Ca(111) coating on rhombohedral trifluoride-structured AlF3(01−12) by r2SCAN+rVV10 -> spacing 1.01 Å
Al3Sc(111) coating on Nb-terminated aluminium diboride-structured NbB2(0001) by r2SCAN+rVV10 -> spacing 2.31 Å
La(001) coating on ZrO2(001) (tetragonal zirconia type) by r2SCAN+rVV10 -> spacing 1.80 Å
Nb(110) coating on molybdenum disilicide-structured WSi2(001) by r2SCAN+rVV10 -> spacing 1.94 Å
Pt3Sn(111) coating on Ga2O3(010) (β-gallia type) by r2SCAN+rVV10 -> spacing 2.10 Å
NiAl(110) coating on ThH2-structured Pt2Si(100) by r2SCAN+rVV10 -> spacing 2.00 Å
Al(111) coating on TaN(10−11) (ε-TaN type) by r2SCAN+rVV10 -> spacing 1.49 Å
Bi(0001) coating on C(001) (diamond type) by r2SCAN+rVV10 -> spacing 2.14 Å